DFT results

When the etch step Cl2(g) → Cl (held as an anion, near the surface but with no covalent bond to it) + Cl (on its neighbour Si and a further Si), with the surface's Si-Si parted (the first reaction of Cl2 near the Si-Si back bond of (*Si)3SiCl) on Si(111), with one Cl on each top Si atom (1.15 nm² cell) is calculated with transition-state theory on HSE06-D3(BJ)//r²SCAN+rVV10 with a CCSD(T) cluster correction (remark: r2SCAN+rVV10 missed its lab check on barriers; another bond may react more easily), the log10 of the rate of crossing the barrier in s⁻¹ (from the gas at 1 Torr, per free site, 25 °C) is -30.1, the log10 of the rate of crossing the barrier in s⁻¹ (from the gas at 1 Torr, per free site, 250 °C) is -16.1, the log10 of the rate of crossing the barrier in s⁻¹ (from the gas at 1 Torr, per free site, 600 °C) is -8.5 and the log10 of the rate constant of crossing the barrier in s⁻¹ (from the adsorbed state, 25 °C) is -22.7.